According to r2SCAN+rVV10, the band of the O-C stretch of CH3 bonded to O (3 modes per cell) at the reacting site after the step O-H* + Si(nPr)(OMe)3 → O-Si(nPr)(OMe)2* + MeOH on amorphous SiO2 with 4.1 OH per nm² (1.5 nm² cell) (remark: one small patch, and a learned potential made the glass; the product may have lower forms) has a mean length of the bonds involved in the stretch of 1.437 Å, a Cartesian force constant of the bonded pair projected onto the bond axis of 19.5 eV/Å² and a share of the assigned vibration in the band of 35 %.